| crystal | symmetry | case | functional | remark | result |
|---|---|---|---|---|---|
| Ba₅ZnIn₂ | Pbam | - | r2SCAN meta-GGA | - | a 7.679 angstrom; unit-cell edge length b 14.39 angstrom; lattice parameter c 6.036 angstrom; mass density 4.888 g/cc; mean nearest-neighbour distance 3.496 angstrom; shortest interatomic distance d_min 3.272 angstrom |
| Ti3Ag4 | I4/mmm | neutral Ti vacancy (next to 6 Ag and 8 Ti), 35-atom cell, Ag-rich | DFT (PBEsol) | - | formation enthalpy 2.64 eV |
| Mg2LaSnGe | I4mm | - | MS-PBEl | - | calculated energy gap 0.00 eV |
| cubic Laves phase NbCo₂ | - | ruthenium on the cobalt site, 1 out of 16 | r2SCAN meta-GGA | - | density of states within about 0.4 eV of the Fermi energy 1.422 states/eV per atom |
| TiIrZn2 | F-43m | (110) surface, 12.9 Å film | PET-MAD-S 1.6 (machine-learned potential) | doubtful: the cells may differ in a second way, such as a distortion that only some of them made, so their differences needn't come from the stated change | E_surf 1.67 J m-2 |
| K3Zn2F7 | I4/mmm | Sr substituting for K (12-fold site), 1 in 6 | PET-OMAD-S (machine-learned potential) | - | substitution energy -0.91 eV |
| AgAl₆ | I4/mmm | - | MACE-MPA-0 (machine-learned potential) | without LO-TO splitting | highest Γ-point phonon frequency 254 cm^-1 |
| ZrNb2C2 | Immm | - | PET-OMAD-S (machine-learned potential) | - | atomic volume 13.8 Å3/atom |
| 2H-CuGaO2 | P63/mmc | neutral Ga-on-Cu antisite, 32-atom cell, from the pure elements | SevenNet-0 (machine-learned potential) | - | formation enthalpy -0.21 eV |
| W₄Mo(100) surface | I4/m | 10.6-Å-thick slab | PET-OMAD-S (machine-learned potential) | - | E_surf 3.81 J m-2 |
| Tl₂PdHgCl₆(100) surface | C2/m | 10.3-Å-thick slab | HSE12s | - | electron affinity χ 3.84 eV |
| Rb4IrO4 | I4/m | - | r2SCAN meta-GGA | not the ground state | maximum spin magnetic moment on a single atom 1.366 μB |